Calculated properties

* a free-standing (001) film of 6 cation layers cut from polar orthorhombic (Pca21) HfO2, polar axis c, 1×2 cell, with 1 × (F⁻ added on the positive face and O replaced by F on the negative face) per 52 Å² cell: r2SCAN+rVV10 (remark: not checked against measurements) ECoN in cation layer 1 (numbered from the positive face of the polarization) 5.2, ECoN in cation layer 2 (numbered from the positive face of the polarization) 6.8, ECoN in cation layer 3 (numbered from the positive face of the polarization) 6.4, ECoN in cation layer 4 (numbered from the positive face of the polarization) 6.6, ECoN in cation layer 5 (numbered from the positive face of the polarization) 6.8, ECoN in cation layer 6 (numbered from the positive face of the polarization) 5.1